Compound & System & Theory & Remark & Result \\
\hline
an O vacancy with added S near the interface of amorphous ZrO2 on amorphous Al2O3 & 0.1 Å into the amorphous Al2O3 from interface 1 & DFT-r2SCAN & one site in one model; not checked against measurements & energy required to remove the S atom to a free neutral atom at fixed defect charge +1 3.69 eV; energy required to remove the S atom to a free neutral atom at fixed defect charge 0 5.30 eV; energy required to remove the S atom to a free atom, with the Fermi level at the CBM of amorphous ZrO2 5.30 eV \\
S added to a Si dangling bond backed by two C and one N, near the interface between nitrided SiO2 and the (11-20) face of 4H-SiC & 4H-SiC side, 0.7 Å from interface no. 2 & DFT-r2SCAN & one site in one model; the site was built around H, so may be tight; a lower structure may be missing; not checked against measurements & energy required to remove the S atom to a free neutral atom at fixed defect charge +1 1.87 eV; energy required to remove the S atom to a free neutral atom at fixed defect charge 0 3.04 eV; energy required to remove the S atom to a free neutral atom at fixed defect charge -1 4.38 eV; energy gained on binding a free S atom with the Fermi level at the top of the 4H-SiC valence band 2.11 eV; binding energy with respect to free atomic sulfur for a mid-gap Fermi level in 4H-SiC (positive means favourable) 3.31 eV; binding energy relative to an isolated S atom with the Fermi level at the conduction band minimum of 4H-SiC (positive = bound) 4.38 eV \\
Si dangling bond (backed by two N and one O) with added S near the interface of SiO2 on Si3N4 & d_int = 0.7 Å (in a-Si3N4, from interface #2) & DFT-r2SCAN & one site in one model; its depth differs with its charge; the site was built around H, so may be tight; a lower structure may be missing; not checked against measurements & energy gain on capture of a free S atom (positive if bound), Fermi level at the a-Si3N4 valence band maximum 2.14 eV \\